Calculated properties

With transition-state theory on rev-vdW-DF2//r²SCAN+rVV10, we obtain for the reaction MoCl5 → MoCl5* (between the inhibitors) at a full inhibitor layer of pivalic acid (bound by tBuCOOH → C5H9O* + O* + ½ H2; 2.6 per nm²) on clean (110) surface of molybdenum (1.54 nm² cell, gas at 10 Pa) (remark: not checked against measurements; from a constrained structure, not a true saddle; the adsorbed precursor is ionized, so this holds only at about one per cell; the top may be a constrained point on the way into the layer; with estimated vibrations) a log10 of the first-order rate constant for reaction of the adsorbed species, in s⁻¹, at 400 °C of 8.5.
Calculations on the reaction O-H* + HfCpCl3 → O-HfCl3* + CpH (HfCpCl3 = trichloro(cyclopentadienyl)hafnium) at a full inhibitor layer of acetic acid (bound by AcOH + OH* → C2H3O2* + H2O; 3.4 per nm²), less one molecule per cell, on amorphous SiO2 with 4.1 OH per nm² (1.45 nm² cell, gas at 10 Pa) with transition-state theory on rev-vdW-DF2//r²SCAN+rVV10 (remark: not checked against measurements; one patch of a glass that a learned potential made; the slab has a lower form; with estimated vibrations) yield a log10 of the first-order rate constant for reaction of the adsorbed species, in s⁻¹, at 250 °C of -1.7.
Calculations on the reaction [C5H9O2]* + HfCp(NMe2)3 → NMe2* + [C5H9O2]Hf(C5H5)(NMe2)2* (HfCp(NMe2)3 = (cyclopentadienyl)tris(dimethylamido)hafnium) at a full inhibitor layer of pivalic acid (bound by tBuCOOH → C5H9O2* + ½ H2; 3.4 per nm²) on bare Cu(111) (1.48 nm² cell, gas at 10 Pa) with transition-state theory on rev-vdW-DF2//r²SCAN+rVV10 (remark: not checked against measurements; a higher saddle may lie on the way; a surface atom is drawn up, over an unknown barrier; an unconfirmed saddle; with estimated vibrations) yield a log10 of the first-order rate constant for reaction of the adsorbed species, in s⁻¹, at 250 °C of -11.0.
Calculations on the reaction [C5H9O2]* + MoO2Cl2 → Cl* + [C5H9O2]MoO2Cl at a full inhibitor layer of pivalic acid (bound by tBuCOOH + NH2* → C5H9O2* + NH3; 3.4 per nm²), less one molecule per cell, on amorphous Si3N4 with 4.3 NH2 and 4.3 NH per 100 Å² of surface (1.16 nm² cell, gas at 10 Pa) with transition-state theory on HSE06-D3(BJ)//r²SCAN+rVV10 (remark: not checked against measurements; from a constrained structure, not a true saddle; its edge-sharing tetrahedra may be unusually reactive; one patch of a glass that a learned potential made; the slab has a lower form; with estimated vibrations) yield a log10 of the first-order rate constant for reaction of the adsorbed species, in s⁻¹, at 400 °C of 1.9.
With transition-state theory on optB88-vdW//r²SCAN+rVV10, we obtain for the reaction O-H* + Ru(C6H6)(chd) → O-Ru(chd)(C6H6·H)* (Ru(C6H6)(chd) = (benzene)(1,3-cyclohexadiene)ruthenium) on a-TiO2 (4.1 OH/nm²) (1.46 nm² cell, gas at 10 Pa) (remark: r2SCAN+rVV10 missed its lab check on sticking probabilities; a lower path may exist; one patch of a glass that a learned potential made; with estimated vibrations) a log10 of the first-order rate constant for reaction of the adsorbed species, in s⁻¹, at 250 °C of 0.6.
Calculations on the reaction Hf(OtBu)4 → Hf(OtBu)3* + OtBu* (with further changes of bonds; Hf(OtBu)4 = tetrakis(tert-butoxo)hafnium) on Cu2O(100) surface bearing 5.6 bridging OH groups per nm², representing the native oxide of copper (1.43 nm² cell, gas at 10 Pa) with transition-state theory on rev-vdW-DF2//r²SCAN+rVV10 (remark: this method missed its lab check on sticking probabilities; crowded by its periodic images; includes a rearrangement of the surface; with estimated vibrations) yield a log10 of the first-order rate constant for reaction of the adsorbed species, in s⁻¹, at 250 °C of 7.2.
Calculations on the reaction SiMe2(C2H4CF3)(NMe2) → SiMe2(C2H4CF3)* + NMe2* (SiMe2(C2H4CF3)(NMe2) = (dimethylamino)dimethyl(3,3,3-trifluoropropyl)silane) on amorphous Al2O3 with 7.2 OH per nm² (1.11 nm² cell, gas at 10 Pa) with transition-state theory on ωB97M-V//r²SCAN+rVV10 (remark: r2SCAN+rVV10 missed its lab check on sticking probabilities; crowded by its periodic images; one patch of a glass that a learned potential made; other bonds change too; the slab has a lower form; with estimated vibrations) yield a log10 of the first-order rate constant for reaction of the adsorbed species, in s⁻¹, at 250 °C of -3.8.
Calculations on the reaction Ru(chd)(CO)3 → C9H7O3Ru* + H* (by C-H scission; Ru(chd)(CO)3 = tricarbonyl(1,3-cyclohexadiene)ruthenium) at a full inhibitor layer of butylphosphonic acid (bound by BuPO3H2 → PC4H10O3* + ½ H2; 5.7 per nm²) on clean (0001) surface of ruthenium (1.57 nm² cell, gas at 10 Pa) with transition-state theory on r²SCAN+rVV10 (remark: not checked against measurements; a surface atom is drawn up, over an unknown barrier; from a constrained structure, not a true saddle; the reference layer relaxed to a lower form; with estimated vibrations) yield a log10 of the first-order rate constant for reaction of the adsorbed species, in s⁻¹, at 250 °C of -57.9.
Calculations on the reaction butanal → C4H7O* + H* (as an enolate) on a-WO3 with 4.1 OH/nm² (W native oxide model) (1.46 nm² cell, gas at 10 Pa) with transition-state theory on HSE06-D3(BJ)//r²SCAN+rVV10 (remark: r2SCAN+rVV10 missed its lab check on sticking probabilities; a lower path may exist; one patch of a glass that a learned potential made; with estimated vibrations) yield a log10 of the first-order rate constant for reaction of the adsorbed species, in s⁻¹, at 250 °C of -0.8.
With transition-state theory on rev-vdW-DF2//r²SCAN+rVV10, we obtain for the reaction [C6H6N]* + Ru(tmm)(CO)3 → [C6H6N]Ru(tmm)(CO)2* + CO (Ru(tmm)(CO)3 = tricarbonyl(trimethylenemethane)ruthenium) at a full inhibitor layer of aniline (bound by aniline → C6H6N* + H*; 4.5 per nm²), less one molecule per cell, on clean C54-TiSi2(001) (1.57 nm² cell, gas at 10 Pa) (remark: not checked against measurements; from a constrained structure, not a true saddle; the slab has a lower form; with estimated vibrations) a log10 of the first-order rate constant for reaction of the adsorbed species, in s⁻¹, at 250 °C of -21.0.
With transition-state theory on rev-vdW-DF2//r²SCAN+rVV10, we obtain for the reaction Ru(tmm)(CO)3 → C7H5O3Ru* + H* (by C-H scission; Ru(tmm)(CO)3 = tricarbonyl(trimethylenemethane)ruthenium) at a full inhibitor layer of acetic acid (bound by AcOH → C2H3O2* + ½ H2; 7.4 per nm²) on clean (110) surface of tungsten (1.48 nm² cell, gas at 10 Pa) (remark: not checked against measurements; from a constrained structure, not a true saddle; the inhibitors move aside, over an unknown barrier; with estimated vibrations) a log10 of the first-order rate constant for reaction of the adsorbed species, in s⁻¹, at 250 °C of -38.2.
Calculations on the reaction HBpin → B(pin)* + H* (HBpin = pinacolborane) on bare (100) face of TiN (1.16 nm² cell, gas at 10 Pa) with transition-state theory on optB88-vdW//r²SCAN+rVV10 (remark: r2SCAN+rVV10 missed its lab check on sticking probabilities; with estimated vibrations) yield a log10 of the first-order rate constant for reaction of the adsorbed species, in s⁻¹, at 250 °C of 1.9.
Calculations on the reaction [C6H5N]H* + Hf(NMe2)4 → [C6H5N]Hf(NMe2)3* + HNMe2 (Hf(NMe2)4 = tetrakis(dimethylamido)hafnium) at a full inhibitor layer of aniline (bound by aniline + OH* → C6H6N* + H2O; 4.2 per nm²), less one molecule per cell, on a-HfO2 (6.7 OH/nm²) (1.19 nm² cell, gas at 10 Pa) with transition-state theory on rev-vdW-DF2//r²SCAN+rVV10 (remark: not checked against measurements; one patch of a glass that a learned potential made; with estimated vibrations) yield a log10 of the first-order rate constant for reaction of the adsorbed species, in s⁻¹, at 250 °C of -2.5.
Calculations on the reaction Mo(MeCp)(CO)2(NO) → Mo(MeCp)(CO)(NO)* + CO (Mo(MeCp)(CO)2(NO) = dicarbonyl(methylcyclopentadienyl)(nitrosyl)molybdenum) on monoclinic ZrO2(-111), hydroxylated (4.5 bridging OH per nm²) (1.33 nm² cell, gas at 10 Pa) with transition-state theory on ωB97M-V//r²SCAN+rVV10 (remark: r2SCAN+rVV10 missed its lab check on sticking probabilities; a lower path may exist) yield a log10 of the first-order rate constant for reaction of the adsorbed species, in s⁻¹, at 250 °C of 5.2.